| Formula | Space group | Case | Theory | Result |
|---|---|---|---|---|
| Ba2VO4(001) surface | P21/c | on: cation, u: V 4 | r2SCAN+U with 4 eV on V | energy of adsorption of CO at a metal or metalloid ion site -0.30 eV; energy of adsorption of H2O at a metal or metalloid ion site -1.13 eV; ΔΔE_ads(CO − H2O) at a metal/metalloid ion site 0.84 eV |
| Fe3GaGe2 | P6/mmm | - | DFT (r2SCAN) | site magnetic moment (max.) 2.24 μB; magnetic polarization J 0.00 T; absolute value of the spin polarization at EF 0.00 %; energy of the lowest non-ferromagnetic order relative to the ferromagnetic state -39 meV per magnetic atom |
| MgNi4O8 | Imm2 | - | r2SCAN+U | V/N 10.1 A^3/atom |
| Ag3Ge5P6 | I-43m | - | r2SCAN+rVV10 | shear modulus 42 GPa; E 106 GPa |
| Sc8Ti9TaB36(01-12) surface | R-3m | - | DFT (r2SCAN) | work function Φ 4.06 eV |
| alpha-cadmium sulfate(010) surface | Pmn21 | - | r2SCAN+rVV10 | surface energy per unit area 0.60 J/m2 |
| ordered Cd0.75Zn0.25Te(110) surface | I-42m | - | band alignment in G0W0 (on r2SCAN's bands) | G0W0 ionization potential 6.26 eV; E_vac − E_CBM (G_0W_0) 4.25 eV |
| PuCo2B2 | I4/mmm | - | DFT (r2SCAN) | computed band gap Eg 0.00 eV |
| ordered Ge0.125Si0.875O2 | P3121 | - | hybrid DFT (HSE06) | V/N 13.2 A^3/atom |
| Ti(SeO3)2 | P-3 | no spin | DFT (r2SCAN) | enthalpy of formation -1.60 eV atom⁻¹ |
| Sc6IrAg5(100) surface | Cmmm | - | DFT (r2SCAN) | surface energy per unit area 1.23 J/m2 |
| Hf2Zr2Al3 | P6/mmm | - | DFT (r2SCAN) | shear modulus 96 GPa; E 227 GPa |
| BiSe2 | C2/m | - | r2SCAN+D4 | shear modulus 14 GPa; E 36 GPa |
| chalcopyrite CuBSe2 | I-42d | (110) surface | r2SCAN+rVV10 | surface energy per unit area 0.46 J/m2 |
| Ba3ZnO4 | R-3c | - | DFT (r2SCAN) | shear modulus 34 GPa; E 89 GPa |
| olivine-type Mg2GeS4 | - | zinc-for-germanium substitution | r2SCAN, against HSE06's band edges | donor ionization energy 2.79 eV; deepest defect level measured from the nearest band edge 1.59 eV |